{"formula": "KAuZrTe3", "sg": "P2_1/m", "xc": "r2SCAN+rVV10", "number of electrons in occupied 3p states per K atom": 6.0, "occupied K 3p band center relative to the valence band maximum [eV]": -14.67, "number of electrons in occupied 5d states per Au atom": 9.7, "occupied Au 5d band center relative to the valence band maximum [eV]": -4.72, "number of electrons in occupied 4d states per Zr atom": 2.8, "occupied Zr 4d band center relative to the valence band maximum [eV]": -3.03}